Calculated properties

ZrTaMo2S8 [Pmm2], biaxially strained by +2% in the (010) plane; r²SCAN+rVV10; a-axis lattice constant 3.367 angstrom; b-axis lattice constant 12.17 angstrom; lattice constant c 5.885 angstrom; theoretical density 4.963 g/cm³; nearest-neighbor distance averaged over all atoms 2.454 angstrom; shortest Zr–X distance (X in the first shell) 2.526 angstrom
RaAgSF [P4/nmm], [001] axis strained uniaxially by +1.5%; mBJ; hole conductivity effective mass (directional harmonic mean) 1.221 m₀
C2H12Ga2N2 [P2_1/c], under an applied pressure of 8 GPa; r²SCAN+rVV10; hole conductivity effective mass (directional harmonic mean) 1.441 m₀
MnFeIr2Co2Ga2 [P-4m2]; r2SCAN; E_f -0.4 eV/atom
O1-NiO2 [P-3m1], [11-20]–[1-100] shear strain: +3.38%; r²SCAN+rVV10 (remark: doubtful); hole conductivity effective mass (directional harmonic mean) 2.705 m₀
RbPrCdSe3 [Cmcm]; HSE06; highest spin moment of any atom 2.000 Bohr magnetons
PdTe [Fm-3m]; PBEsol; incompressibility 114 GPa
CuTiNS [R-3m], under an applied pressure of 16 GPa; r2SCAN; computed band-gap energy 0.2 eV
Nb [Fd-3m]; BLYP; incompressibility 156 GPa; vs lab value: Nb (bcc, Im-3m): bulk modulus = 171.8 GPa (298 K, derived from single-crystal elastic constants)
Ba2Ge2AsP3 [C2], +1.6% uniaxial strain along [001]; PET-OMat-S (machine-learned potential); average volume per atom 27 Å³ per atom
CaAuGa6 [P4/mmm], under an applied pressure of 15 GPa; vdW-DF; density of states within about 0.2 eV of the Fermi energy 0.190 states/eV per atom
V5Cu [P4/mmm]; r2SCAN; theoretical density 6.763 g/cm³; nearest-neighbor distance averaged over all atoms 2.548 angstrom; a-axis lattice constant 3.004 angstrom; lattice constant c 8.657 angstrom; average distance from the V site to its 14 nearest neighbors 2.737 angstrom
PbCoS2 [P4/nmm], spins alternating (110) planes; AM05 (remark: doubtful); total magnetic moment per atom 0.0 μB per atom
TiVN2 [C2/m], [001] axis strained uniaxially by -0.75%; WC; average volume per atom 9 Å³ per atom
Sr2HfBiO6 [P2_1/c]; SCAN; density of states within about 0.4 eV of the Fermi energy 0.211 states/eV per atom
Nb2Co2GaBi [I-42d]; PBEsol (remark: doubtful: two programs disagree under PBEsol); conduction-band effective mass 0.44 m₀